Simulation summary

Task: estimate the LAK on r2SCAN geometries result for a Ga atom (bonded to 5 O; 2.76 Å from the defect) at interstitial H (charge -1; as a hydroxyl; nearest metals In at 2.6 Å, In at 2.6 Å, Ga at 2.7 Å, Ga at 2.8 Å and In at 2.8 Å) in amorphous InGaZnO4 with a low mass density of 5.24 g cm⁻³ (remark: such values missed their lab check; a learned potential made the glass; metals trap two of the electrons, and in HSE06 such forms are almost never as stable as charge +1).
Answer: gallium-71 quadrupolar coupling C_Q 16.9 MHz